First-principles data

[PBEsol] L-Mg2NF, (110) surface plane, 4.4 Å slab: valence band maximum below the vacuum level = 4.30 eV
[PBEsol+DMFT] SrNiGe3 (I4mm), (100) surface, 4.3 Å film: largest lasting magnetic moment of any d shell in the paramagnetic regime = 0.059 Bohr magnetons, instantaneous d-shell moment (maximum over sites) = 0.974 Bohr magnetons, m*/m_band = 1.096
[rev-vdW-DF2] TiS (P-6m2), Al substituting for Ti, 1 in 18 (remark: doubtful: it includes the strain energy of another functional's geometry): ΔE_sub = 2.74 eV
[rVV10] Hf4ZrSe10 (C2/m), sheet, 2 layers: energy of cleavage = 0.40 J/m^2
[optPBE-vdW] α-Ge3N4 (remark: doubtful: it includes the strain energy of another functional's geometry): formation energy per atom = -0.08 eV per atom [observed: Ge3N4 (phase not stated): formation enthalpy = -15.7 kcal/mol (298 K)]
[r2SCAN] H6 Mg2 Sr1 (P-31m, no. 162), (11-20) surface plane, 10.2 Å slab (remark: doubtful: the cells may differ in a second way, such as a distortion that only some of them made, so their differences needn't come from the stated change): valence band maximum below the vacuum level = 5.61 eV
[SCAN] Al1 Ga1 N4 Sc2 (P2/m, no. 10), In_Al, 1 of 4 replaced: calculated widest gap in the density of states around EF = 1.741 eV, calculated energy separation between the highest filled and lowest empty states = 1.741 eV
[r2SCAN+SOC] B1 UAs, (001) surface plane, 11.4 Å slab: E_vac − EF = 3.88 eV